Computed values

According to HSE06, the (001) surface of MgRh4Ge6 (space group I-42m) (4.5 Å film) (remark: doubtful: it includes the strain energy of another functional's geometry) has an E_surf of 1.41 J/m2. At the PBEsol level, the (010) surface plane of Al3Cu2CoZrSc2 (space group Amm2, no. 38) (11.3 Å thick layer) shows an E_surf of 1.67 J/m2. At the MS-B86bl level, the (100) surface of CaRhNiSi2 (space group I-4m2) (5.9 Å film) (remark: doubtful: it includes the strain energy of another functional's geometry) shows an E_surf of 1.47 J/m2. According to PET-MAD-S 1.6 (machine-learned potential), the (100) surface plane of TlAgI2 (space group I4/mcm, no. 140) (8.2 Å thick layer) has an E_surf of 0.14 J/m2. At the HSE06 level, the (100) surface plane of Rh5Nb (space group Cmmm, no. 65) (3.8 Å thick layer) (remark: doubtful: it includes the strain energy of another functional's geometry) shows an E_surf of 2.77 J/m2. At the PBEsol level, the (001) surface plane of Ti4HfC5 (space group I4/m, no. 87) (8.7 Å thick layer) shows an E_surf of 1.89 J/m2. According to optPBE-vdW, the (110) surface plane of Ir2WTi3 (space group P4/mmm, no. 123) (8.8 Å thick layer) (remark: doubtful: it includes the strain energy of another functional's geometry) has an E_surf of 2.28 J/m2. According to r2SCAN, the (101) surface plane of Bi3Pd4 (space group I4/mmm, no. 139) (7.0 Å thick layer) has an E_surf of 0.80 J/m2. According to HSE12, the (010) surface plane of Zn3Mg3S5Se (space group Cm, no. 8) (11.8 Å thick layer) (remark: doubtful: it includes the strain energy of another functional's geometry) has an E_surf of 0.55 J/m2. At the MACE-MPA-0 (machine-learned potential) level, the (110) surface plane of Ga2FeY8 (space group C2/m, no. 12) (4.8 Å thick layer) shows an E_surf of 0.83 J/m2. At the SOGGA level, the (110) surface plane of Rh3Ir (space group Pmmm, no. 47) (10.9 Å thick layer) (remark: doubtful: it includes the strain energy of another functional's geometry) shows an E_surf of 2.67 J/m2. At the r2SCAN level, the (110) surface plane of Cu2PdTi2 (space group P4/nmm, no. 129) (9.0 Å thick layer) shows an E_surf of 1.83 J/m2.